Sc₂ZrPd(110) slab in #123, d_slab = 7.0 Å by HSE06 -> vacuum work function 3.34 eV
ScNiF₅ in #15 by HSE03 (remark: not the ground state) -> calculated widest gap in the density of states around E_F 5.717 eV, calculated energy gap between occupied and unoccupied states 5.717 eV, maximum local spin moment 1.800 μ_B
Ge₄N₄SO in #8 by SevenNet-0 (machine-learned potential) -> shear modulus (VRH average) 46.29 GPa, Young's modulus (Voigt–Reuss–Hill average) 114.1 GPa, ω_max(Γ) of the simulation cell 818.8 cm-1, Ge₂N₂O–Ge₂N₂S mixing energy (Cmc21 endmembers as reference) 9.455 meV atom⁻¹, ν_H 0.233, aggregate compressional wave velocity V_P 5.518 km/s
rock-salt CaO in #225, Bi_Ca, substitution level 1/16 by r2SCAN -> a-axis lattice constant 4.830 Å, average distance from the dopant site to its 6 nearest neighbors 2.536 Å, lattice volume change on a per-atom basis 2.220 %
MoSi2-type OsAl₂(001) slab, d_slab = 8.3 Å by LAK (remark: doubtful: it includes the strain energy of another functional's geometry) -> surface energy γ 2.17 J/m^2
GeSe2 in Fdd2, Rh substituting for Ge (site 2 of 2), 1 in 12 by LDA (remark: doubtful: it includes the strain energy of another functional's geometry) -> substitution energy E_sub 0.82 eV
Ti₂CoCu₃Al₂ in #6, Ti_Al⁰ (5-fold site), 32 atoms per supercell, pure elements as reference by r²SCAN+rVV10 -> E_f 0.21 eV
Zr3Co2Ga4 in C2/m, (010) surface, 8.1 Å film by MACE-MPA-0 (machine-learned potential) -> surface energy γ 1.75 J/m^2
Rh₇Pt₂(0001) slab in #162, d_slab = 13.2 Å by mBEEF -> average DOS within approximately ±0.2 eV of the Fermi level 1.456 states/eV per atom
AlTiSiN(101̄0) slab in #186, d_slab = 4.9 Å by LDA (remark: doubtful: a label or description may not fit the structure that was computed) -> valence band maximum below the vacuum level 3.88 eV
HfZr₃S₆Se₂ in #8, Bi_Se (site 1 of 2), x_Bi = 12.5% by r²SCAN+rVV10 (remark: doubtful: the moment doesn't fit the electron count, so bands are partly filled on this k-mesh) -> net spin magnetic moment per cell 0.667 μ_B, maximum local spin moment 0.227 μ_B
BaAs₂O₆ in #15, P_As (6-fold site), substitution level 1/8 by PBEsol -> substitution energy E_sub -2.40 eV
ordered InP₀.₂As₀.₈(110) slab in #139, d_slab = 11.2 Å by HSE06 (remark: doubtful: it includes the strain energy of another functional's geometry) -> surface energy γ 0.31 J/m^2
Sr₃Sn₂O₇ in #63 by HISS -> calculated widest gap in the density of states around E_F 5.098 eV, calculated energy gap between occupied and unoccupied states 5.098 eV
LaNi2Si2 in P4/nmm, (100) surface, 8.1 Å film by r²SCAN+rVV10 (remark: doubtful: it includes the strain energy of another functional's geometry) -> surface energy γ 1.63 J/m^2
HfNb₂VC₄ in #139, Nb_Hf⁰, supercell of 32 atoms by r2SCAN -> average outward breathing displacement of the defect's nearest neighbours -0.017 Å, maximum change in position of a host atom 0.024 Å
Nb₄AlC₂As in #187 by AM05 -> calculated energy band gap 0.00 eV
Cu4Zn3Al2 in P-3m1, (10-10) surface, 10.8 Å film by PBEsol -> surface energy γ 1.39 J/m^2
PtIn₅ in #69 by BLYP -> average DOS within approximately ±0.4 eV of the Fermi level 0.265 states/eV per atom
ErPd₂Sn(110) slab in #225, d_slab = 4.7 Å by PBEsol -> average nearest-neighbour interatomic distance 2.726 Å, separation of the film's two opposite outermost atomic planes 2.946 Å, shortest interatomic distance d_min 2.708 Å
KTaO3 in Pm-3m by RS-DDH -> calculated widest gap in the density of states around E_F 3.704 eV, calculated energy gap between occupied and unoccupied states 3.704 eV [experiment: band gap 3.4 eV]
Ti5InBi2 in I4/mcm, (101) surface, 12.0 Å film by HSE06 (remark: doubtful: it includes the strain energy of another functional's geometry) -> surface energy γ 1.27 J/m^2
Cd₄Zn₄S₃Se₅ in #156, Sb_Se (site 2 of 5), substitution level 1/15 by HSE06 (remark: doubtful) -> net spin magnetic moment per cell 0.000 μ_B, maximum local spin moment 0.000 μ_B
Sc₄Co₂Au, slab model of the (0001) surface, roughly 14 angstroms thick, using the ordered phase's crystallographic axes, outermost scandium atoms replaced by titanium by MS1 (remark: doubtful) -> vacuum work function 3.03 eV
Hf₂Ta₂CN₃ in #164, Mo_Ta, substitution level 1/8 by optPBE-vdW -> substitution energy E_sub 1.31 eV
TiNb₂Mo₃ in #38 by r²SCAN+SOC -> average DOS within approximately ±0.2 eV of the Fermi level 0.961 states/eV per atom
zircon-type YVO₄, Zn_V, substitution level 1/8 by r2SCAN -> net spin magnetic moment per cell 3 μ_B, maximum local spin moment 0.585 μ_B
NbTi₃O₈ in #8, N_O (site 3 of 8), substitution level 1/24 by HSE12s -> average DOS within approximately ±0.4 eV of the Fermi level 0.212 states/eV per atom
chalcopyrite ZnSnAs₂ by PBE0 -> calculated widest gap in the density of states around E_F 1.257 eV, calculated energy gap between occupied and unoccupied states 1.257 eV [experiment: band gap 0.73 eV (chalcopyrite, at Γ)]
Rb₂NaMnO₄(010) slab in #11, d_slab = 11.9 Å by HSEsol -> valence band maximum below the vacuum level 5.18 eV
Sr₃SSe₂(112̄0) slab in #164, d_slab = 8.7 Å by r2SCAN -> electron affinity 1.81 eV
epsilon-FeSi-type NiSi(001) slab, d_slab = 6.7 Å by LDA -> average DOS within approximately ±0.2 eV of the Fermi level 0.376 states/eV per atom